[DFT-r2SCAN] C₃HfTiW₂ (Cm, #8): mean distance from the Hf site to its 5 nearest neighbours = 2.255 Å